Mn$_2$Fe$_3$Al$_4$ (P$\bar{3}$m1, No. 164) by PBEsol+SOC -> net magnetic moment 0.71 μB/atom
Ba$_2$V$_2$Ni$_2$As$_3$P (C2, No. 5) by PET-OMat-S (machine-learned potential) -> bulk modulus 60 GPa
Hf$_4$NO (P$\bar{1}$, No. 2), neutral vacancy on the nitrogen sublattice, 36-atom cell by HSE12 -> density of states within about 0.4 eV of the Fermi level 0.290 states/eV per atom
Pt$_2$Se$_3$Te (P3m1, No. 156), neutral platinum-on-tellurium antisite defect (site 2 of 2), 36-atom cell by r2SCAN+SOC (remark: doubtful: the average over energy may be far from the value at the Fermi level itself, and can even change the other way) -> density of states within about 0.4 eV of the Fermi level 0.249 states/eV per atom
ZrCrAlC (11$\bar{2}$0) (P$\bar{6}$m2, No. 187), 6.1 Å film by DFT-PBEsol -> density of states within about 0.2 eV of the Fermi level 0.630 states/eV per atom, spin polarisation near the Fermi level 8.05 %, largest spin moment on one atom 1.448 μB
Hf2STe3 (C2/m), sheet, 3 layers by r2SCAN+D3(BJ) -> work function 4.84 eV
InGa$_7$Te$_2$Se$_6$ (P1, No. 1) by GW (G₀W₀@r2SCAN) -> calculated widest gap near the Fermi level 1.205 eV, calculated gap between filled and empty levels 1.205 eV
In$_2$Al$_2$N$_3$P (Pm, No. 6), neutral vacancy on the phosphorus sublattice, 32-atom cell, from the pure elements by PET-OMAD-S (machine-learned potential) -> formation energy -1.27 eV
TiCoNi$_2$Al$_4$ (P4/mmm, No. 123), magnesium dopant on a titanium site, 1 in 4 by hybrid DFT (HSE06) -> density of states within about 0.4 eV of the Fermi level 0.310 states/eV per atom
Hg$_2$Zn$_6$Se$_5$STe$_2$ (P1, No. 1), far pair by TM -> calculated widest gap near the Fermi level 0.407 eV, calculated gap between filled and empty levels 0.407 eV
RbNiC$_2$N$_2$Br (I4/mmm, No. 139) by DFT (LDA) -> largest spin moment on one atom 1.395 μB
TaMnPt$_2$ (P4/mmm, No. 123), neutral platinum-on-tantalum antisite defect, 32-atom cell, from the pure elements by PET-OMat-S (machine-learned potential) -> formation energy 0.73 eV
LiLa$_2$FeO$_6$ (R$\bar{3}$, No. 148) by GW (G₀W₀@HSE06) (remark: not the ground state) -> calculated widest gap near the Fermi level 3.306 eV, calculated gap between filled and empty levels 3.306 eV
Mg$_2$Sc$_6$C (Fm$\bar{3}$m, No. 225), nitrogen dopant on a carbon site, 1 in 4 by TM -> density of states within about 0.4 eV of the Fermi level 1.066 states/eV per atom
Rb$_2$Ag$_4$S$_3$ (C2/m, No. 12), iodine dopant on a sulfur site (site 3 of 3), 1 in 12 by AM05 (remark: doubtful: it includes the strain energy of another functional's geometry) -> substitution energy 0.52 eV
WSeTe (Pmmn) by HISS -> calculated widest gap near the Fermi level 1.348 eV, calculated gap between filled and empty levels 1.348 eV